DFT results

Within r2SCAN+rVV10, the Sr₂Sb(100) surface (I4/mmm, tetragonal) (12.4 Å film) (remark: doubtful: it includes the strain energy of another functional's geometry) is found to have a surface energy per unit area of 0.6 J/m2.
the Mg₂YAs₂(0001) surface (P3̄m1, trigonal) (13.7 Å film) was studied in HSE06 hybrid DFT (remark: doubtful: it includes the strain energy of another functional's geometry), where its surface energy per unit area equals 0.7 J/m2.
A two-dimensional crystal of TaMn₂S₆ (C2/m, monoclinic) (1 layer) was studied in PBEsol+SOC (remark: doubtful: the k-mesh, or the interpolation on it, may be too coarse), where its magnetic moment per atom equals 0.6 μB per atom.
the SrIn₂P₂(112̄0) surface (R3̄m, rhombohedral) (4.1 Å film) was studied in r2SCAN+D3(BJ)-ATM, where its surface energy per unit area equals 0.7 J/m2.
W₄RuIr₃ (Fmm2, orthorhombic) was studied in DFT (PBEsol), where its mean density of states in a window of roughly ±0.4 eV centred on E_F equals 0.746 states/eV per atom and its formation energy referenced to the Pmma phases of WIr and WRu equals -6.296 meV per atom.
The N_O defect (site 1 of 2) in Pb₂SeO₄F₂ (C2/c, monoclinic) (1 in 16) was studied in DFT (PBEsol), where its total spin moment m_s of the cell equals 1 μB and its largest on-site spin moment equals 0.586 μB.
Within DFT (PBEsol), the Ge_V defect in Cu₃V₂O₈ (copper(II) orthovanadate) (P1̄, triclinic) (1 in 4) (remark: doubtful: two programs disagree under PBEsol) is found to have a mean density of states in a window of roughly ±0.4 eV centred on E_F of 0.318 states/eV per atom and a total spin moment m_s of the cell of 2.953 μB.
Within HISS, rock-salt plutonium monobismuthide (remark: not the ground state) is found to have a magnetic moment per atom of 2.6 μB per atom.
Within GAM, the (101) surface of Sc4Zn (I4/mmm) (12.7 Å film) is found to have a mean density of states in a window of roughly ±0.2 eV centred on E_F of 1.552 states/eV per atom.
Within PBEsol+SOC, the (11-20) surface of Eu2H3Br (P-3m1) (4.0 Å film) is found to have a magnetic moment per atom of 2.3 μB per atom.
MgMn₂F₆ (R3̄, rhombohedral) was studied in TM (remark: doubtful: it includes the strain energy of another functional's geometry), where its E_f equals -2.7 eV atom⁻¹.
the YSc₂Sb₃(100) surface (I4/mmm, tetragonal) (6.3 Å film) was studied in r2SCAN meta-GGA (remark: doubtful), where its mean density of states in a window of roughly ±0.2 eV centred on E_F equals 0.406 states/eV per atom.
the Mg₃Y₃Ir₂Au(101̄0) surface (P6̄2m, hexagonal) (19.1 Å film) was studied in r2SCAN+SOC, where its mean density of states in a window of roughly ±0.2 eV centred on E_F equals 0.576 states/eV per atom.
Within MS-B86bl, the CaPd₂InGa(100) surface (P4/nmm, tetragonal) (8.7 Å film) is found to have a work function Φ of 3.7 eV.
Within PBEsol+DMFT, SrCoZnP (P4/nmm) is found to have a largest local d moment surviving at long times in the paramagnet of 0.288 μB and a max. d-shell μ_inst of 1.409 μB.
The Ni_Ag defect in AgInSe₂ (silver indium selenide) (R3̄m, rhombohedral) (1 in 7) was studied in BLYP+U (remark: doubtful: the moment doesn't fit the electron count, so bands are partly filled on this k-mesh), where its total spin moment m_s of the cell equals 2.007 μB and its largest on-site spin moment equals 1.574 μB.
the chalcopyrite cadmium silicon phosphide(110) surface (6.0 Å film) was studied in HSE06 hybrid DFT, where its electron affinity equals 4.5 eV.
Within PBEsol+D3, ZnCd₄Se₂S₃ (C2, monoclinic) (remark: doubtful: it includes the strain energy of another functional's geometry) is found to have a formation energy referenced to the I4̄ phases of ZnCd₄Se₅ and ZnCd₄S₅ of 3.332 meV per atom.
The W_Sn defect in chalcopyrite cadmium tin phosphide (I4̄2d, tetragonal) (1 in 8) was studied in r2SCAN+rVV10, where its ΔE_sub equals 1.6 eV.
the Pd₃AuSn₂Sb₆(0001) surface (R3̄, rhombohedral) (3.8 Å film) was studied in PET-OMAD-S (machine-learned potential), where its surface energy per unit area equals 0.5 J/m2.
Within v2-sregTM, the CrRu₂(100) surface (C2/m, monoclinic) (13.9 Å film) is found to have a work function Φ of 4.5 eV.
Al₆As₅N (P31m, trigonal) was studied in HSE06 hybrid DFT, where its m_e* equals 0.16 m_0.
Within SevenNet-0 (machine-learned potential), Bi substituting for Si (site 2 of 5) in Sn2Si5 (C2/m) (1 in 30) is found to have a ΔE_sub of 0.5 eV.
The Inᵢ (q = 0) defect in Au₂AgIn₂ (Pmmn, orthorhombic) (30-atom cell, from the pure elements) was studied in BEEF-vdW (remark: doubtful: it includes the strain energy of another functional's geometry), where its formation energy equals 1.2 eV.